Computed values

[DFT-PBEsol] HfZrO4 in P-4m2, neutral zirconium-on-hafnium antisite, 24-atom cell, chemical potentials of the pure elements (remark: doubtful): E_f = -0.02 eV
[DFT-PBE] GaBNSb in P3m1, neutral gallium vacancy, 36-atom cell, chemical potentials of the pure elements (remark: doubtful: it includes the strain energy of another functional's geometry): E_f = -0.69 eV
[DFT-r2SCAN] HfZrCN in R3m, neutral hafnium vacancy, 28-atom cell, chemical potentials of the pure elements: E_f = 5.46 eV
[PET-MAD-S 1.6 (machine-learned potential)] SnGeSe4 in I-4, neutral germanium vacancy, in-plane strain: +0.8% biaxial, plane: (001), cell size: 30 atoms, μ_i = μ_i(pure element): E_f = 2.11 eV
[DFT-PBEsol] Sn4GeSi7 in Pm, neutral Sn vacancy (site 3 of 4), 24-atom cell, from the pure elements: E_f = 2.44 eV
[DFT-PBEsol] HfZrC2 in P4/nmm, neutral carbon vacancy (next to 1 Hf and 5 Zr), 32-atom cell, chemical potentials of the pure elements: E_f = 1.28 eV
[DFT-PBEsol] SiGe15 in P3m1, neutral silicon-on-germanium antisite (site 4 of 15), supercell of 48 atoms, under germanium-rich conditions (remark: doubtful): E_f = -0.16 eV
[PET-OMat-S+D3(BJ) (machine-learned potential)] SnSe2, neutral tin vacancy in a sheet, 36-atom supercell at +0.5% equibiaxial in-plane strain, selenium-rich environment: E_f = 2.46 eV
[DFT-r2SCAN] GeSi7 in R3m, neutral silicon vacancy (site 3 of 7), supercell of 32 atoms, under silicon-rich conditions (remark: doubtful: it includes the strain energy of another functional's geometry): E_f = 2.85 eV
[MACE-MPA-0 (machine-learned potential)] KMgAs in Pmmn, neutral potassium vacancy, -3% biaxial strain in the (100) plane of the ordered structure, 24-atom supercell, referenced to the pure elements: E_f = 1.15 eV
[DFT-PBE] Zn2SSe in R3m, neutral zinc vacancy (next to 3 S and 1 Se), 28-atom cell, chemical potentials of the pure elements: E_f = 3.59 eV
[rVV10] SnGe7SSe7 in Pm, neutral selenium vacancy (site 4 of 7), 32-atom cell, chemical potentials of the pure elements: E_f = 1.51 eV
[SevenNet-0 (machine-learned potential)] Ni2TlS2 in I4/mmm, neutral boron in an interstitial position, 25-atom cell, chemical potentials of the pure elements: E_f = 0.16 eV
[PBE+D3(BJ)] WMoSSe3 in P3m1, neutral selenium vacancy (site 2 of 3), 24-atom cell, chemical potentials of the pure elements: E_f = 3.03 eV
[PET-OMat-S (machine-learned potential)] CdZnSSe in R3m, neutral sulfur vacancy, 28-atom cell, chemical potentials of the pure elements: E_f = 2.43 eV
[DFT-r2SCAN] Nb2CAs MAX phase in P63/mmc, neutral arsenic self-interstitial, 32-atom cell, chemical potentials of the pure elements: E_f = 6.57 eV
[DFT-PBEsol] Zn2HgSeTe2 in P3m1, neutral zinc vacancy (next to 3 Se and 1 Te), 24-atom cell, chemical potentials of the pure elements: E_f = 1.85 eV
[LAK] CoSbS in P213, neutral S-on-Sb antisite, 24-atom cell, from the pure elements (remark: doubtful: it includes the strain energy of another functional's geometry): E_f = 0.18 eV
[DFT-PBEsol] HfTe3, neutral Hf vacancy in a sheet, 32-atom cell, Hf-rich (remark: doubtful): E_f = 4.12 eV
[PBE+D3] GaAlO3 in R32, neutral aluminum-on-gallium antisite, 40-atom cell, chemical potentials of the pure elements (remark: doubtful: it includes the strain energy of another functional's geometry): E_f = -3.10 eV
[DFT (LDA)] SnSSe in P3m1, neutral sulfur-on-selenium antisite (site 2 of 2), 24-atom cell, chemical potentials of the pure elements (remark: doubtful: it includes the strain energy of another functional's geometry): E_f = -0.25 eV
[DFT-r2SCAN] TiMoN2 in C2/m, neutral nitrogen vacancy (next to 4 Mo and 2 Ti), 32-atom cell, chemical potentials of the pure elements (remark: doubtful: it includes the strain energy of another functional's geometry): E_f = 2.81 eV
[rVV10] Si2CGe in P3m1, neutral Ge vacancy, under +2% of biaxial strain in the (0001) plane (on the ordered crystal's own axes), 36-atom cell, from the pure elements (remark: doubtful: it includes the strain energy of another functional's geometry): E_f = 2.81 eV
[DFT (LDA)] Pb3ZrTi2O9 in Cmm2, neutral zirconium-on-titanium antisite, 30-atom cell, chemical potentials of the pure elements (remark: doubtful: it includes the strain energy of another functional's geometry): E_f = -0.91 eV
[SevenNet-l3i5 (machine-learned potential)] Ga2AlBN4 in Pm, neutral boron vacancy, 32-atom cell, chemical potentials of the pure elements: E_f = 6.18 eV
[PET-OMAD-S (machine-learned potential)] Sn2GeSi in P3m1, neutral Sn vacancy (next to 1 Ge and 3 Si), 32-atom cell, from the pure elements: E_f = 2.97 eV
[DFT-PBEsol] Cu7Ni in Fm-3m, neutral nickel-on-copper antisite (next to 12 Cu), supercell of 32 atoms, under nickel-rich conditions: E_f = 0.08 eV
[DFT-PBEsol] Al2PAs in Pm, neutral phosphorus vacancy (site 1 of 3), 24-atom cell, chemical potentials of the pure elements: E_f = 3.91 eV
[DFT-r2SCAN] stannite Cu2ZnGeS4, neutral copper vacancy, 32-atom cell, chemical potentials of the pure elements: E_f = 0.75 eV
[PBE+D3] willemite-II Si3N4 in I-43d, neutral silicon vacancy, supercell of 28 atoms, under silicon-rich conditions (remark: doubtful: it includes the strain energy of another functional's geometry): E_f = 10.30 eV
[SevenNet-l3i5+D3(BJ) (machine-learned potential)] Ga2TeSe in P63mc, neutral Se vacancy, 32-atom cell, from the pure elements (remark: doubtful): E_f = 2.41 eV
[DFT-PBEsol] W2MoCrN4 in Cm, neutral tungsten vacancy (site 2 of 2), 24-atom cell, chemical potentials of the pure elements: E_f = -0.50 eV